Computed values

orthorhombic Co4Mn2YGe6 [Cmmm, #65] | r²SCAN | shear modulus 79 GPa | Young's modulus 196 GPa
monoclinic GaSrLiN2 [C2/m, #12] | r²SCAN | shear modulus 65 GPa | Young's modulus 158 GPa
MgSnN2 [Pmc21] | r²SCAN | shear modulus 67 GPa | Young's modulus 173 GPa
hexagonal Mo3InTe3 [P63/m, #176] | r2SCAN+rVV10 | shear modulus 25 GPa | Young's modulus 63 GPa
rhombohedral Sr3InB3O9 [R-3, #148] | r²SCAN | shear modulus 47 GPa | Young's modulus 119 GPa
triclinic Ti4Fe6O15 [P-1, #2] | r2SCAN+U | shear modulus 61 GPa | Young's modulus 164 GPa
tetragonal CoFe4 [I4/m, #87] | r²SCAN | shear modulus 87 GPa | Young's modulus 225 GPa
orthorhombic Tl4SI2 [Pbam, #55] | r2SCAN+rVV10 | shear modulus 5 GPa | Young's modulus 12 GPa
orthorhombic Ir2CoCr [Pmm2, #25] | r²SCAN | shear modulus 130 GPa | Young's modulus 329 GPa
B3 BeSe | r2SCAN+rVV10 | shear modulus 57 GPa | Young's modulus 139 GPa
Rb2S5 [P212121] | r²SCAN | shear modulus 6 GPa | Young's modulus 16 GPa
hexagonal CuCeSi [P63/mmc, #194] | r²SCAN | shear modulus 52 GPa | Young's modulus 129 GPa